First-principles data

- MgCd$_{2}$Zn$_{2}$Te$_{5}$ (Imm2), As on the Te site (site 5 of 5), 10% As: PBEsol lattice parameter a 4.390 Å, b-axis length 4.374 Å, c-axis length 31.93 Å, mean distance between the dopant and its 4 nearest neighbours 2.507 Å, relative change in volume per atom -2.520 %